Calculated properties

V$_3$N$_2$ (No. 194) / DFT (r2SCAN) / enthalpy of formation: -1.05 eV per atom
TiTa$_4$W$_3$ (No. 160) / DFT (r2SCAN) / enthalpy of formation: -0.03 eV per atom
Nd$_2$PtO$_4$ (No. 139) / DFT (r2SCAN) / enthalpy of formation: -2.71 eV per atom
CaRh$_3$ (No. 12) / DFT (r2SCAN) / enthalpy of formation: -0.29 eV per atom
Ga$_{24}$Al$_7$SbN$_{32}$ (No. 1), nonmagnetic calculation / r2SCANh / enthalpy of formation: -0.81 eV per atom
HfTi5N6 (C2/m) / r2SCAN+rVV10 / enthalpy of formation: -2.00 eV per atom
VNi$_2$Pt (No. 139) / DFT (r2SCAN) / enthalpy of formation: -0.34 eV per atom
oxygen difluoride (No. 62) / HSE06+D3 / enthalpy of formation: 0.04 eV per atom